First-principles data

When a •Al≡N3 dangling bond with the Al replaced by Zn, near the interface of Si<sub>3</sub>N<sub>4</sub> on polar-face Al<sub>0.25</sub>Ga<sub>0.75</sub>N (site in Al<sub>0.25</sub>Ga<sub>0.75</sub>N, distance to interface 1 = 0.7 Å, Al<sub>0.25</sub>Ga<sub>0.75</sub>N(0001) metal face next to Si<sub>3</sub>N<sub>4</sub>) is calculated with HSE06 (remark: one site in one model), the spin-only total magnetic moment of the supercell, charge state 0 is 0.00 Bohr magnetons, the minimum bond length at the Zn atom (Zn–N bond), charge state 0 is 1.964 Å and the net atomic charge on the Zn atom from IAO population analysis, charge state 0 is 1.44 e. When a Si vacancy with added 2 H near the interface of pseudomorphic Si0.5Ge0.5 on Si(001) (z = 3.4 Å into Si, with z = 0 at interface 1) is calculated with HSE06 (remark: one site in one model), the spin-only total magnetic moment of the supercell, charge state 0 is 0.00 Bohr magnetons. We ran HSE06 on interstitial O near the interface of SiO2 on 4H-SiC(11-20) (0.6 Å into the amorphous SiO2 from interface 1, bonded to 2 Si at charge +2, bonded to 2 Si at charge -2) (remark: one site in one model; the defect moves or rebonds away from this site) and found that its spin-only total magnetic moment of the supercell, charge state +1 is 1 Bohr magnetons, its minimum bond length at the O atom (O–Si bond), charge state +1 is 1.619 Å, its net atomic charge on the O atom from IAO population analysis, charge state +1 is -0.88 e and its highest Hirshfeld atomic spin density, on C, q = +1 is 0.53 Bohr magnetons. When near-interfacial O_i defect in an a-HfO<sub>2</sub>/a-InGa<sub>3</sub>Zn<sub>2</sub>O<sub>8</sub> stack (host a-HfO<sub>2</sub>, depth from interface 1: 0.7 Å, bonded neighbors: 1 O at q = +2, 2 Hf and 2 Zn at q = -2) is calculated with HSE06 (remark: one site in one model), the spin-only total magnetic moment of the supercell, charge state 0 is 0.00 Bohr magnetons, the shortest bond distance from the O atom, to a neighboring O, charge state 0 is 1.454 Å and the net atomic charge on the O atom from IAO population analysis, charge state 0 is -0.57 e. We ran HSE06 on interstitial O near the interface of monoclinic HfO2(001) on amorphous SiO2 (2.2 Å into the monoclinic HfO2 from interface 1, bonded to 2 Hf + 1 O at charge +2, bonded to 2 Hf + 1 Si at charge -2) (remark: one site in one model; the defect moves or rebonds away from this site; its depth differs with its charge) and found that its spin-only total magnetic moment of the supercell, charge state -1 is 1 Bohr magnetons, its minimum bond length at the O atom (O–Si bond), charge state -1 is 1.600 Å, its net atomic charge on the O atom from IAO population analysis, charge state -1 is -0.88 e and its highest Hirshfeld atomic spin density, on O, q = -1 is 0.53 Bohr magnetons. When one fluorine atom on suspended monolayer 1H-MoS<sub>2</sub> with a single top-side sulfur vacancy (where it settles when brought in from above) is calculated with rev-vdW-DF2 on r²SCAN+rVV10 geometries, the magnetic moment from the integrated net spin density is 1 Bohr magnetons. We ran rev-vdW-DF2 on r²SCAN+rVV10 geometries on a single H<sub>2</sub> molecule on suspended 1H-MoSe<sub>2</sub> monolayer with one upper-face Se vacancy (V_Se) (dissociated and chemically bound to the sheet) (remark: one such state, which may not be the lowest) and found that its magnetic moment from the integrated net spin density is 2 Bohr magnetons. When W_Si close to the Si<sub>4</sub>O<sub>5</sub>N<sub>2</sub>–Si(001) interface (1.4 Å from interface 2 in a-Si<sub>4</sub>O<sub>5</sub>N<sub>2</sub>, coordinated by 1 N and 3 O) is calculated with HSE06 (remark: one site in one model; its rebonding leaves an atom further out short of a bond), the spin-only total magnetic moment of the supercell, charge state -1 is 1 Bohr magnetons, the minimum bond length at the W atom (W–O bond), charge state -1 is 1.808 Å, the net atomic charge on the W atom from IAO population analysis, charge state -1 is 1.52 e and the highest Hirshfeld atomic spin density, on W, q = -1 is 0.76 Bohr magnetons. When O vacancy near the amorphous La<sub>2</sub>O<sub>3</sub>/amorphous SiO<sub>2</sub> interface (distance to interface 2 = 2.2 Å, in a-La<sub>2</sub>O<sub>3</sub>, La coordination number 4) is calculated with HSE06 (remark: one site in one model), the spin-only total magnetic moment of the supercell, charge state 0 is 0.00 Bohr magnetons, the minimum lanthanum–lanthanum separation across the vacancy in the 0 charge state is 3.85 Å and the highest Hirshfeld atomic spin density, on La, q = 0 is -0.19 Bohr magnetons. When In_Al near the a-Al<sub>2</sub>O<sub>3</sub>/bixbyite In<sub>2</sub>O<sub>3</sub>(001) interface (distance to interface 1 = 5.7 Å, in a-Al<sub>2</sub>O<sub>3</sub>, O coordination number 6) is calculated with HSE06 (remark: one site in one model), the spin-only total magnetic moment of the supercell, charge state 0 is 0.00 Bohr magnetons, the minimum bond length at the In atom (In–O bond), charge state 0 is 1.955 Å and the net atomic charge on the In atom from IAO population analysis, charge state 0 is 1.29 e. We ran HSE06 on an O vacancy near an interface of the Hf<sub>0.5</sub>Zr<sub>0.5</sub>O<sub>2</sub>/SiO<sub>2</sub>/Si(001) stack (2.1 Å into the amorphous SiO2 from interface 2, the first interface of SiO2 with Hf0.5Zr0.5O2, at a site bonded to 2 Si) (remark: one site in one model) and found that its spin-only total magnetic moment of the supercell, charge state +1 is 1 Bohr magnetons, its minimum silicon–silicon separation across the vacancy in the +1 charge state is 5.11 Å and its highest Hirshfeld atomic spin density, on Si, q = +1 is 0.66 Bohr magnetons. We ran HSE06 on a V_O–2H complex near the SiO<sub>2</sub>/GaN(1-100) interface (0.7 Å from interface 1 on the amorphous SiO<sub>2</sub> side) (remark: one site in one model; the passivant doesn't stay bonded at the defect) and found that its spin-only total magnetic moment of the supercell, charge state +4 is 0.00 Bohr magnetons. We ran rev-vdW-DF2 on r²SCAN+rVV10 geometries on one Cl atom on free-standing monolayer 1H-WSe2 with one Se vacancy in the upper face (at the transition state for passing through) (remark: bonds of the sheet break open) and found that its magnetic moment from the integrated net spin density is 1 Bohr magnetons. We ran HSE06+D3(BJ) on W on Hf's site near the interface of amorphous HfO2 on monolayer WS2 (2.2 Å into the amorphous HfO2 from interface 1, at a site bonded to 7 O) (remark: one site in one model; the defect moves or rebonds away from this site) and found that its spin-only total magnetic moment of the supercell, charge state -1 is 1 Bohr magnetons, its minimum bond length at the W atom (W–H bond), charge state -1 is 1.686 Å, its net atomic charge on the W atom from IAO population analysis, charge state -1 is 1.60 e and its highest Hirshfeld atomic spin density, on W, q = -1 is 0.81 Bohr magnetons. When interstitial oxygen near the interface between HfO<sub>2</sub> and Ge(001) (5.9 Å into the amorphous HfO2 from interface 1, the upper (001) face of Ge against HfO2, bonded to 3 Hf + 1 O at charge 0, bonded to 3 Hf at charge -2) is calculated with HSE06 (remark: one site in one model), the spin-only total magnetic moment of the supercell, charge state 0 is 0.00 Bohr magnetons, the shortest bond distance from the O atom, to a neighboring O, charge state 0 is 1.416 Å and the net atomic charge on the O atom from IAO population analysis, charge state 0 is -0.39 e. We ran HSE06 on interstitial hydrogen near the interface between GeO<sub>2</sub> and Ge(111) (2.2 Å inside a-GeO<sub>2</sub> from interface 1, O coordination number 1 (q = +1) and 1 (q = -1)) (remark: one site in one model; the H stays a proton, with its electrons on the stack's own atoms) and found that its spin-only total magnetic moment of the supercell, charge state 0 is 1 Bohr magnetons, its minimum bond length at the H atom (H–O bond), charge state 0 is 0.993 Å, its net atomic charge on the H atom from IAO population analysis, charge state 0 is 0.39 e and its highest Hirshfeld atomic spin density, on Ge, q = 0 is 0.27 Bohr magnetons. When In_As near the HfO<sub>2</sub>/In-terminated InAs(001) interface (8.2 Å into the InAs from interface 1, the upper cation-terminated (001) face of InAs against HfO<sub>2</sub>, site bonded to 4 In) is calculated with HSE06 (remark: one site in one model; its depth differs with its charge), the spin-only total magnetic moment of the supercell, charge state +4 is 0.00 Bohr magnetons, the minimum bond length at the In atom (In–As bond), charge state +4 is 2.883 Å and the net atomic charge on the In atom from IAO population analysis, charge state +4 is 0.22 e. We ran HSE06 on an O vacancy with 2 F atoms added near the interface between SiO<sub>2</sub> and the polar faces of Al<sub>0.25</sub>Ga<sub>0.75</sub>N (1.0 Å on the a-SiO<sub>2</sub> side of interface 1, Al<sub>0.25</sub>Ga<sub>0.75</sub>N(0001) metal face) (remark: one site in one model) and found that its spin-only total magnetic moment of the supercell, charge state 0 is 0.00 Bohr magnetons. When C on O's site with added H near the interface of amorphous HfO2 on amorphous InGaZnO4 (3.1 Å into the amorphous InGaZnO4 from interface 1) is calculated with HSE06 (remark: one site in one model; its depth differs with its charge), the spin-only total magnetic moment of the supercell, charge state +1 is 0.00 Bohr magnetons. When an N DB with three Ga back bonds near the Si<sub>3</sub>N<sub>4</sub>/(1-100) GaN interface (located in GaN, interface 1 at a distance of 0.8 Å) is calculated with HSE06 (remark: one site in one model), the spin-only total magnetic moment of the supercell, charge state -1 is 0.00 Bohr magnetons, the minimum bond length at the N atom (N–Ga bond), charge state -1 is 1.824 Å and the net atomic charge on the N atom from IAO population analysis, charge state -1 is -0.93 e. When an O vacancy with added H near the interface of HfO2 on Si(001) (2.7 Å into the amorphous HfO2 from interface 1, the upper (001) face of Si against HfO2) is calculated with HSE06 (remark: one site in one model), the spin-only total magnetic moment of the supercell, charge state +1 is 0.00 Bohr magnetons, the minimum bond length at the H atom (H–Hf bond), charge state +1 is 2.121 Å and the net atomic charge on the H atom from IAO population analysis, charge state +1 is -0.33 e. We ran HSE06 on an In vacancy near the interface of Al<sub>2</sub>O<sub>3</sub> on In-terminated InP(001) (d = 1.2 Å from interface 1 on the InP side, upper InP (001) face with cation termination contacting Al<sub>2</sub>O<sub>3</sub>, 2×O + 2×P coordination) (remark: one site in one model) and found that its spin-only total magnetic moment of the supercell, charge state -2 is 1 Bohr magnetons, its minimum oxygen–oxygen separation across the vacancy in the -2 charge state is 2.92 Å and its highest Hirshfeld atomic spin density, on P, q = -2 is 0.71 Bohr magnetons. We ran HSE06 on a regular Al atom (as a self-trapping site) near the interface of amorphous Al2O3 on amorphous InGa3Zn2O8 (distance to interface 1 = 1.8 Å, in a-Al<sub>2</sub>O<sub>3</sub>, O coordination number 4) (remark: one site in one model) and found that its spin-only total magnetic moment of the supercell, charge state 0 is 0.00 Bohr magnetons. We ran HSE06 on P on S's site in free-standing monolayer MoS2 (2H) under 2% biaxial compression (remark: the spin is unsure; such sites, shapes and spins missed their lab check) and found that its total spin moment, charge state +1 is 2 Bohr magnetons. When V_Si near the Si<sub>3</sub>N<sub>4</sub>/Si(111) interface (depth 0.7 Å in Si (interface 1), 1 N + 3 Si coordination) is calculated with HSE06 (remark: one site in one model; the defect moves or rebonds away from this site), the spin-only total magnetic moment of the supercell, charge state +1 is 1 Bohr magnetons, the closest N···Si approach across the vacancy at charge state +1 is 1.77 Å and the highest Hirshfeld atomic spin density, on Si, q = +1 is 0.47 Bohr magnetons. When interstitial H near the interfaces of the ZrO<sub>2</sub>/SiO<sub>2</sub> stack on Si(001) (0.7 Å on the SiO<sub>2</sub> side of interface 2, the first interface of SiO<sub>2</sub> with ZrO<sub>2</sub>, bonds to 1 O (q = +1), to 2 Zr (q = -1)) is calculated with HSE06 (remark: one site in one model; the H stays a proton, with its electrons on the stack's own atoms), the spin-only total magnetic moment of the supercell, charge state 0 is 1 Bohr magnetons, the minimum bond length at the H atom (H–O bond), charge state 0 is 0.974 Å, the net atomic charge on the H atom from IAO population analysis, charge state 0 is 0.41 e and the highest Hirshfeld atomic spin density, on Zr, q = 0 is 0.51 Bohr magnetons. We ran HSE06 on interstitial O near the interface of Al2O3 on As-terminated In0.5Ga0.5As(001) (0.0 Å into the amorphous Al2O3 from interface 1, the upper As-terminated (001) face of In0.5Ga0.5As against Al2O3, bonded to 2 Al + 1 Ga at charge 0, bonded to 2 Al at charge -2) (remark: one site in one model; the defect moves or rebonds away from this site) and found that its spin-only total magnetic moment of the supercell, charge state -2 is 0.00 Bohr magnetons, its minimum bond length at the O atom (O–Al bond), charge state -2 is 1.668 Å and its net atomic charge on the O atom from IAO population analysis, charge state -2 is -0.97 e. We ran HSE06 on interstitial H near the interface of pseudomorphic Al0.5Ga0.5N on GaN(0001) (5.1 Å into the GaN from interface 2, the N face, (000-1), of GaN against Al0.5Ga0.5N, bonded to 1 N at charge +1, bonded to 3 Ga at charge -1) (remark: one site in one model) and found that its spin-only total magnetic moment of the supercell, charge state 0 is 1 Bohr magnetons, its net atomic charge on the H atom from IAO population analysis, charge state 0 is 0.05 e and its highest Hirshfeld atomic spin density, on H, q = 0 is 0.36 Bohr magnetons. We ran HSE06+D3(BJ) on an S vacancy with added N near the interface of amorphous SiO2 on monolayer MoS2 (1.5 Å into the monolayer MoS2 from interface 1) (remark: one site in one model) and found that its spin-only total magnetic moment of the supercell, charge state 0 is 1 Bohr magnetons, its minimum bond length at the N atom (N–Mo bond), charge state 0 is 1.991 Å, its net atomic charge on the N atom from IAO population analysis, charge state 0 is -0.60 e and its highest Hirshfeld atomic spin density, on N, q = 0 is 0.34 Bohr magnetons. We ran HSE06 on a silicon vacancy (V_Si) near the interface of SiO<sub>2</sub> with (001)-oriented Si<sub>0.5</sub>Ge<sub>0.5</sub> coherently strained to silicon (d<sub>int</sub> = 7.9 Å in Si<sub>0.5</sub>Ge<sub>0.5</sub> (interface #1), 1NN shell: 2 Ge, 2 Si) (remark: one site in one model) and found that its spin-only total magnetic moment of the supercell, charge state -1 is 1 Bohr magnetons, its closest Si···Ge approach across the vacancy at charge state -1 is 2.83 Å and its highest Hirshfeld atomic spin density, on Si, q = -1 is 0.23 Bohr magnetons. When one He atom on free-standing graphene with a 16-atom hole (four rings, fused as in pyrene) whose 10 rim atoms each carry one F (in the van der Waals well) is calculated with rev-vdW-DF2 on r²SCAN+rVV10 geometries (remark: the spin state depends on the k-mesh), the magnetic moment from the integrated net spin density is 0.00 Bohr magnetons. When In_Hf point defect close to the interface of amorphous HfO<sub>2</sub> on amorphous In<sub>3</sub>GaZn<sub>2</sub>O<sub>8</sub> (distance to interface 2 = 0.7 Å, in a-HfO<sub>2</sub>, O coordination number 8) is calculated with HSE06 (remark: one site in one model), the spin-only total magnetic moment of the supercell, charge state 0 is 1 Bohr magnetons, the minimum bond length at the In atom (In–O bond), charge state 0 is 2.087 Å, the net atomic charge on the In atom from IAO population analysis, charge state 0 is 1.16 e and the highest Hirshfeld atomic spin density, on O, q = 0 is 0.71 Bohr magnetons.